With DD-PBE0, we obtain for a peroxy linkage formed by self-trapped holes (charge state +2) in an amorphous oxide of Ga and Zn in the atomic ratio 5:1 (on atoms within a few Å of an O site at the top of the valence band, originally bonded to Zn at 1.89 Å, Ga at 1.90 Å, Zn at 1.95 Å) (remark: a learned potential made the glass; not checked against measurements, and a related check on crystals missed; a single hole may be bound too weakly; one site in one model) an effective electron correlation energy (U) of -0.78 eV.
With DD-PBE0, we obtain for an interstitially incorporated O2 molecule in amorphous indium-zinc oxide (In:Zn molar ratio of 5:1) (at a site beside a void where it rests at charge 0 as a triplet O2 molecule, with O bonded to no metal, and O bonded to no metal) (remark: a learned potential made the glass; not checked against measurements, and a related check on crystals missed; one site in one model; includes a lasting rearrangement of the glass) an effective electron correlation energy (U) of 0.17 eV.
With DD-PBE0, we obtain for O_i in a-InGaZnO4 (at a site where it rests at charge 0 as a peroxide ion, with O bonded to Zn at 1.94 Å, In at 2.19 Å, and O bonded to In at 2.16 Å, In at 2.20 Å, In at 2.30 Å) (remark: a learned potential made the glass; not checked against measurements, and a related check on crystals missed; a single hole may be bound too weakly; one site in one model) an effective electron correlation energy (U) of -0.56 eV.
With HSE, we obtain for an interstitial O2 molecule in amorphous In-Ga-Zn oxide (In:Ga:Zn = 1:3:2) (at a site beside a void where it rests at charge 0 as a triplet O2 molecule, with O bonded to no metal, and O bonded to no metal) (remark: a learned potential made the glass; not checked against measurements, and a related check on crystals missed; one site in one model) an effective electron correlation energy (U) of -0.53 eV.
With DD-PBE0, we obtain for N_O in amorphous In-Ga-Zn-O (In:Ga:Zn = 2:1:3) (at an O site originally bonded to Ga at 1.78 Å, Zn at 1.88 Å, Zn at 1.97 Å) (remark: a learned potential made the glass; not checked against measurements, and a related check on crystals missed; a single hole may be bound too weakly; one site in one model) an effective electron correlation energy (U) of 0.36 eV.
Calculations on interstitial O in amorphous In-Ga-Zn oxide (In:Ga:Zn = 1:1:4) (at a site where it rests at charge 0 as a peroxide ion, with O bonded to Zn at 2.09 Å, Zn at 2.48 Å, In at 2.58 Å, and O bonded to Zn at 2.07 Å, In at 2.20 Å, In at 2.23 Å) with HSE (remark: a learned potential made the glass; not checked against measurements, and a related check on crystals missed; a single hole may be bound too weakly; one site in one model) yield an effective electron correlation energy (U) of -0.27 eV.
With HISS, we obtain for N on O's site in amorphous In-Ga-Zn oxide (In:Ga:Zn = 2:1:2) (at an O site originally bonded to Zn at 2.03 Å, Zn at 2.08 Å, In at 2.11 Å, In at 2.25 Å) (remark: a learned potential made the glass; not checked against measurements, and a related check on crystals missed; a single hole may be bound too weakly; one site in one model) an effective electron correlation energy (U) of 0.38 eV.
Calculations on O interstitial in 3:1:2 (In:Ga:Zn) amorphous In-Ga-Zn oxide (at a site where it rests at charge 0 as a peroxide ion, with O bonded to Ga at 1.92 Å, Zn at 1.98 Å, and O bonded to Ga at 2.02 Å, Ga at 2.09 Å) with HSE06 (relaxed in HSE06) (remark: a learned potential made the glass; not checked against measurements, and a related check on crystals missed; one site in one model) yield an effective electron correlation energy (U) of -1.33 eV.
With TASK, we obtain for an O vacancy near the interface of amorphous Al2O3 on amorphous In3GaZn2O8 (3.2 Å into the amorphous Al2O3 from interface 2, at a site bonded to 3 Al) (remark: one site in one model; a nearby site is lower; a lower state of another sort isn't counted; not converged with the cell's size; a lower structure may be missing; the same calculation in HSE06 missed its lab check) an effective correlation energy U_eff at charge state +1 of -0.93 eV.
Calculations on an H interstitial defect near the Al2O3–GaN(0001) interface (1.3 Å into the GaN from interface 1, the Ga face, (0001), of GaN against Al2O3, bonded to 1 N at charge +1, bonded to 1 Ga at charge -1) with HSE (remark: one site in one model; the H stays a proton, with its electrons on the stack's own atoms; its depth differs with its charge; this method missed its lab check) yield an effective correlation energy U_eff at charge state 0 of -0.98 eV.
With HSE, we obtain for a Si vacancy near the interface of SiO2 on Si0.75Ge0.25(110) strained to Si (4.5 Å into the Si0.75Ge0.25 from interface 2, at a site bonded to 1 Ge + 3 Si) (remark: one site in one model; a broken-symmetry spin state; this method missed its lab check) an effective correlation energy U_eff at charge state 0 of 0.63 eV.
Calculations on O_i in a-In2O3 (at a site where it rests at charge 0 as a peroxide ion, with O bonded to In at 2.20 Å, In at 2.49 Å, In at 2.58 Å, In at 2.65 Å, and O bonded to In at 2.21 Å, In at 2.27 Å, In at 2.31 Å) with r²SCAN (remark: a learned potential made the glass; not checked against measurements, and a related check on crystals missed; a single hole may be bound too weakly; one site in one model) yield an effective electron correlation energy (U) of -0.69 eV.
Calculations on a Si vacancy near the interface of pseudomorphic Si0.5Ge0.5 on Si(001) (3.4 Å into the Si from interface 1, at a site bonded to 4 Si) with r²SCAN (remark: one site in one model; the same calculation in HSE06 missed its lab check) yield an effective correlation energy U_eff at charge state +1 of 0.12 eV.
With HSE, we obtain for O vacancy close to the GaN(1-100)/SiO2 interface (4.3 Å into the amorphous SiO2 from interface 2, at a site bonded to 2 Si) (remark: one site in one model; not converged with the cell's size; this method missed its lab check) an effective correlation energy U_eff at charge state +1 of -0.97 eV.
With r²SCAN, we obtain for N on O's site in amorphous Ga-Zn oxide (Ga:Zn = 1:5) (mean over sites) (remark: a learned potential made the glass; not checked against measurements, and a related check on crystals missed; a single hole may be bound too weakly) an effective electron correlation energy (U) of 0.59 eV.
Calculations on O interstitial in 1:1:2 (In:Ga:Zn) amorphous In-Ga-Zn oxide (at a site where it rests at charge 0 as a peroxide ion, with O bonded to Zn at 1.98 Å, In at 2.30 Å, In at 2.33 Å, and O bonded to Zn at 2.05 Å, Zn at 2.30 Å) with DD-PBE0 (remark: a learned potential made the glass; not checked against measurements, and a related check on crystals missed; a single hole may be bound too weakly; one site in one model) yield an effective electron correlation energy (U) of -0.66 eV.